Simulation summary

When the (O_N–Si_B) defect complex in h-boron nitride (P6₃/mmc, hexagonal) (at the measured lattice, charge -1, spin 1/2, about C1 symmetry, nucleus: B with 3 N at 1.52 to 1.53 Å, 2.16 Å from the atom with the most spin) is calculated with PBEsol on HSE06 geometries (remark: this charge is never the stable one), the a_iso(¹¹B) is 53.6 MHz, the A_dip(¹¹B) (A∥ = A_iso + 2A_dip) is 7.88 MHz, the ¹¹B quadrupolar coupling constant CQ is 0.55 MHz and the local spin population from Voronoi analysis is 0.117 electrons.
When a 5-atom Sb cluster on TiN(111) terminated by a complete O layer at the positions of the next N layer (lowest heaped or upright form) is calculated with r²SCAN+rVV10 (remark: an idealized termination), the shortest intracluster Sb–Sb distance is 2.81 Å, the shortest distance to a surface O atom is 2.22 Å, the cluster charge by Bader (QTAIM) partitioning is 0.86 e, the sum of the Hirshfeld spin moments of the cluster atoms is 0.0 μ_B and the adhesion energy relative to the free cluster frozen in its supported geometry (positive = bound) is 1.90 eV.
When HF₂⁻-mediated Si–N bond breaking in the Si(NH₂)₂(OH)-NHSiH₃ cluster model of silicon nitride in water (1 further explicit water, etchant at 1 mol/L, associative path) is calculated with DLPNO-CCSD(T)/CBS//B3LYP-D4 plus ωB97M-V/SMD solvation (remark: this method missed its lab check; with so few waters the separated reactants lie too high, so the etchant seems too reactive), the Gibbs free energy change for forming the third intermediate (adduct) from the isolated reactants at 25 °C is 44.6 kJ mol⁻¹, the Gibbs free energy change at 25 °C on going from the separated reactants to transition state 4 (breaking of the Si-N bond) is 48.6 kJ mol⁻¹ and the G(product complex) − G(separated reactants) at 25 °C is -30.1 kJ mol⁻¹.
We ran HSE06 on r²SCAN geometries on an O atom (bonded to 3 Ga; 2.86 Å from the defect) at an O vacancy with one H 2.2 Å away (charge -1; as H on metal; the missing O was bonded to 3 Ga; the metals nearest to the vacant site are Ga at 1.6 Å, Ga at 1.6 Å, Ga at 2.5 Å, Ga at 3.2 Å and Ga at 3.3 Å) in amorphous In-Ga-Zn oxide (In:Ga:Zn = 1:3:2) (remark: such values missed their lab check; a learned potential made the glass; metals trap two of the electrons, and in HSE06 such forms are almost never as stable as charge +1) and found that its nuclear quadrupole coupling constant C_Q of ¹⁷O is 6.89 MHz.
When Bi migration by the vacancy mechanism in MoP (P-6m2) (on P's site, paired with a vacancy of P) is calculated with r2SCAN meta-GGA, the net atomic charge of Bi from Bader analysis, lowest-energy state is -0.14 e, the μ(Bi) in the lowest-energy state is 0 μ_B, the defect-induced volume change upon relaxation, lowest-energy state is 8.1 Å^3, the nearest bismuth-molybdenum separation in the lowest-energy state is 2.62 Å and the nearest bismuth-phosphorus separation in the lowest-energy state is 3.14 Å.
We ran HSE06 hybrid DFT on wurtzite ZnO with Zr on 2.08% of the cation sites and compensating vacancies on 2.08% of the cation sites (stress-free, one quasi-random Zn46ZrO48 cell, single domain) (remark: not checked against measurements) and found that its piezoelectric stress coefficient e33 is 1.15 C m⁻², its piezoelectric stress coefficient e31 is -0.57 C m⁻², its piezoelectric stress coefficient e15 is -0.40 C m⁻² and its e31,f is -1.14 C m⁻².
When an O atom (bonded to 3 In at 2.07 to 2.21 Å) in In₂O₃ (amorphous) (defect-free, quenched sample 6) is calculated with r2SCAN meta-GGA (remark: such values missed their lab check; a learned potential made the glass), the nuclear quadrupole coupling constant C_Q of ¹⁷O is 3.28 MHz and the electric-field-gradient (EFG) asymmetry η is 0.48.
When an N atom (bonded to 1 C at 1.55 Å and 2 Si at 1.78 to 1.80 Å; bonded to the added C; 0.9 Å into the 4H-SiC from the interface) at C on Si's site (charge 0; 0.9 Å into the 4H-SiC from the interface) in a stack of nitrided SiO₂/4H-SiC(112̄0) is calculated with r²SCAN ΔSCF on HSE06 geometries (remark: atoms' shifts narrowly missed their lab check; one small model of the interface), the binding-energy separation between the N 1s core level and the 4H-SiC VBM (calibrated with one measured line) is 396.79 eV.
We ran r2SCAN meta-GGA on an In atom (bonded to 5 O; to 6 O without the defect; 2.60 Å from the defect) at interstitial H (charge -1; as H on metal; nearest metals Ga at 1.6 Å, In at 2.1 Å, In at 2.6 Å, In at 3.2 Å and In at 3.5 Å) in a-In-Ga-O (cation ratio In:Ga = 2:1) (remark: such values missed their lab check, which had only other elements; a learned potential made the glass; usually not the lowest form at this charge; the sign means little, as η is near 1) and found that its ¹¹⁵In C_Q is -315 MHz and its electric-field-gradient (EFG) asymmetry η is 0.97.
We ran PBEsol ΔSCF on r²SCAN+rVV10 geometries on a C atom (in C12H29N3Ta; bonded to 2 H, N and C; one of 4 alike) of the adsorbed product of the step N-H* + Ta(NtBu)(NEt2)3 → N-Ta(NtBu)(NEt2)2* + HNEt2 on β-Si3N4(0001) with 6.0 NH2 and 6.0 NH per nm² (coverage 0.67 per nm²) (remark: not checked against measurements; the product may have lower forms) and found that its core-level C 1s binding-energy shift (relative to C bonded to 2 H, N and C in gaseous Ta(NtBu)(NEt2)3, a mean over 6 such atoms) is -0.84 eV.
We ran r²SCAN ΔSCF on the (Cl_O–Y_Al) defect complex in corundum (aluminum oxide) (charge +1, atom: Cl with 3 Al at 2.14 to 2.24 Å, 1 Y at 2.54 Å and 6 O at 2.69 to 2.76 Å, part of the defect) (remark: such values missed their lab check, which had only other elements) and found that its ΔEB(Cl 2p) relative to Cl_O (q = +1) is -0.27 eV, its initial-state contribution to the Cl 2p core-level shift relative to substitutional Cl on the O site in charge state +1 is -0.25 eV and its final-state contribution to the Cl 2p core-level shift relative to Cl on the O site in charge state +1 is -0.02 eV.
When Pt_Ge in rutile germania (in its lowest form at each charge) is calculated with HSE06 hybrid DFT (remark: not checked against measurements), the (+1/0) donor level above the valence band is 0.48 eV, the shift per unit pressure of the (+1/0) defect level measured from the valence band edge, ET − EV is 2 meV/GPa and the shift per unit pressure of the (+1/0) trap depth measured from the conduction band edge, EC − ET is 51 meV/GPa.